Within r2SCAN+rVV10 with HSE06 band edges, Cl on O's site in C2H5NaO6P2Zn (space group P21/c) (site 4e at 0.38 0.54 0.08) is found to have an E<sub>ZPL</sub> (hole capture, initial charge -1) of 3.63 eV, a reorganisation energy λ for hole capture by a centre of charge -1 of 1.44 eV, a mean phonon energy ħω for hole capture at q = -1 of 72 meV, a classical nonradiative hole-trapping barrier (defect charge -1 before capture) of 0.83 eV, a free-to-bound emission peak (radiative hole capture, initial q = -1) of 2.19 eV and a photoluminescence linewidth at 300 K for recombination of a valence-band hole with the defect in charge state -1 of 0.81 eV.